Crystal	Space group	System	Theory	Surface energy [J/m²]
Mn2FeGa (001) surface	P4/mmm, No. 123	-	r2SCAN meta-GGA	1.76
FeRu2B (11-20) surface	P6_3/mmc, No. 194	-	r2SCAN meta-GGA	2.88
Fe8Al	R-3	(21-31) surface	r2SCAN meta-GGA	2.50
Ni6Ga3GeAs2 (011) surface	Pmn2_1, No. 31	spin polarization neglected	r2SCAN meta-GGA	1.46
TaOsAs	F-43m	(110) surface	r2SCAN meta-GGA	2.21
Ta3CoB3 (010) surface	Cmcm, No. 63	-	r2SCAN meta-GGA	3.55
Hf4Ta3 (10-11) surface	P6/mmm, No. 191	-	r2SCAN meta-GGA	1.95
Fe3Co4 (11-2) surface	C2/m, No. 12	-	r2SCAN meta-GGA	2.59